Computed values

compound & space group & case & functional & remark & result \\
\hline
Fe$_{2}$MnSi & Fm$\bar{3}$m, No. 225 & - & LDA & - & density of states within about 0.4 eV of the Fermi level 0.876 states/eV per atom; spin polarisation near the Fermi level 79.59 %; largest spin moment on one atom 2.257 μB \\
InCuY & P$\bar{6}$2m, No. 189 & (10$\bar{1}$0) surface, 12.9 Å thick film & r²SCAN & - & surface energy 1.46 J/m2 \\
Ti8N3O & C2/m & neutral Ti interstitial, 36-atom cell & r²SCAN & - & density of states within about 0.4 eV of the Fermi level 0.620 states/eV per atom \\
WSnZr$_{2}$S$_{6}$Se$_{2}$ & Cm, No. 8 & - & rev-vdW-DF2 & - & formation energy -1.00 eV/atom \\
orthorhombic silicon diphosphide & Pnma, No. 62 & sheet, 3-layer & HISS & doubtful & electron effective mass 0.45 m_e \\
NbTiZr$_{4}$N$_{6}$ & P3m1, No. 156 & - & r²SCAN+rVV10 & - & density of states within about 0.4 eV of the Fermi level 0.372 states/eV per atom \\
Ru$_{3}$Nb$_{2}$TaGeSi$_{2}$ & Amm2, No. 38 & - & N12 & - & volume 14.8 Å³/atom \\
Al$_{8}$Co$_{2}$Fe & Immm, No. 71 & (001) surface, 15.9 Å thick film & TM & not the ground state; doubtful & work function 4.54 eV \\